Simulation summary

NdNiRuAs2 (space group P4/nmm) (pair: Ni Ru) was studied in PET-OMat, in a cluster expansion on structures that the potential relaxed and DFT didn't (remark: or higher), where its temperature at which the structure becomes fully disordered in a cluster expansion trained on machine-learning potential energies equals 4000 K.